Computed values

| crystal | space group | system | functional | remark | result |
|---|---|---|---|---|---|
| anatase (TiO2) | - | magnesium substitutional on titanium, total spin moment of 1 μB in the -1 charge state and 0 μB in the -2 charge state | DFT (r2SCAN) | one charge is never the lowest (negative U); such barriers missed their lab check, and real ones can be far lower | classical barrier for electron capture at charge state -1 (configuration-coordinate diagram) 0.20 eV |
| wurtzite GaN | P63mc | interstitial Fe, net spin 4 μB at charge +2 and 3 μB at charge +1 | DFT (r2SCAN) | the carrier changes its orbital on the way; a real capture probably passes through an excited state; from an extrapolated curve; such barriers missed their lab check, and real ones can be far lower | classical barrier for electron capture at charge state +2 (configuration-coordinate diagram) 0.09 eV |
| m-ZrO2 | - | iridium substitutional on zirconium, total spin moment of 1 μB in the -2 charge state and 0 μB in the -3 charge state | DFT (r2SCAN) | one charge is never the lowest (negative U); the host also self-traps holes; from an extrapolated curve; such barriers missed their lab check, and real ones can be far lower | classical barrier to hole trapping by the defect in charge state -3, from configuration-coordinate curves 1.89 eV |
| HfZrO4 | Pc | Sc on Hf's site next to a vacancy of O, on the O site with 2 Hf + 2 Zr neighbours at a mean 2.19 Å, net spin 1 μB at charge 0 and 0 μB at charge -1, in a metastable form at charge 0 | DFT (r2SCAN) | such barriers missed their lab check, and real ones can be far lower | classical barrier for electron capture at charge state 0 (configuration-coordinate diagram) 0.04 eV; Marcus barrier height for electron trapping at the defect with charge 0 0.03 eV |
| 4H-SiC | P63mc | vanadium substitutional on silicon neighboring a silicon vacancy defect, on a hexagonal Si lattice site and a quasi-cubic Si lattice site, respectively, total spin moment 2 μB in the -1 charge state and 1 μB in the -2 charge state | DFT (r2SCAN) | the spin is unsure; from an extrapolated curve; such barriers missed their lab check, and real ones can be far lower | classical barrier for electron capture at charge state -1 (configuration-coordinate diagram) 0.10 eV |
| cubic Y2O3 | Ia-3 | vanadium (V, which isn't a vacancy) on Y's site, on the Y site with 6 O neighbours at a mean 2.28 Å, net spin 1 μB at charge +3 and 0 μB at charge +2 | HISS | the host also self-traps holes; such barriers missed their lab check, and real ones can be far lower | classical barrier to hole trapping by the defect in charge state +2, from configuration-coordinate curves 0.07 eV; hole capture barrier from Marcus theory (initial charge state +2) 0.07 eV |
| c-In2O3 | - | fluorine substitutional on oxygen neighboring an indium vacancy defect, at the In site with 6 O neighbors (average distance 2.19 Å), spin moment 1 μB in the -1 charge state and 0 μB in the -2 charge state | DD-r²SCAN | one charge is never the lowest (negative U); such barriers missed their lab check, and real ones can be far lower | classical barrier for electron capture at charge state -1 (configuration-coordinate diagram) 0.00 eV; Marcus barrier height for electron trapping at the defect with charge -1 0.00 eV |
| zinc-blende CdTe | F-43m | Cu on Cd's site, net spin 1 μB at charge 0 and 0 μB at charge -1 | DD-r²SCAN | from an extrapolated curve; such barriers missed their lab check, and real ones can be far lower | classical barrier to hole trapping by the defect in charge state -1, from configuration-coordinate curves 0.23 eV |
| α-quartz GeO2 | P3121 | vacancy of Ge, net spin 0 μB at charge -2 and 1 μB at charge -3, in a metastable form at charge -2 | DD-r²SCAN | a lower electronic state was found; one charge is never the lowest (negative U); an unsure charge correction; the carrier changes its orbital on the way; one vibration describes it poorly; such barriers missed their lab check, and real ones can be far lower | classical barrier to hole trapping by the defect in charge state -3, from configuration-coordinate curves 0.07 eV |
| wurtzite AlN | P63mc | arsenic substitutional on nitrogen, total spin moment of 1 μB in the +1 charge state and 0 μB in the 0 charge state | DD-r²SCAN | from an extrapolated curve; such barriers missed their lab check, and real ones can be far lower | classical barrier to hole trapping by the defect in charge state 0, from configuration-coordinate curves 0.37 eV |
| MgO | Fm-3m | Sc on Mg's site, net spin 0 μB at charge +1 and 1 μB at charge 0 | HISS | the carrier changes its orbital on the way; from an extrapolated curve; such barriers missed their lab check, and real ones can be far lower | classical barrier for electron capture at charge state +1 (configuration-coordinate diagram) 0.03 eV |
| α-quartz SiO2 | P3221 | Ge on Si's site next to interstitial Na, net spin 0 μB at charge +1 and 1 μB at charge 0, in a metastable form at charge 0 | DFT (r2SCAN) | one charge is never the lowest (negative U); from an extrapolated curve; such barriers missed their lab check, and real ones can be far lower | classical barrier for electron capture at charge state +1 (configuration-coordinate diagram) 0.07 eV; Marcus barrier height for electron trapping at the defect with charge +1 0.07 eV; hole capture barrier from Marcus theory (initial charge state 0) 0.74 eV |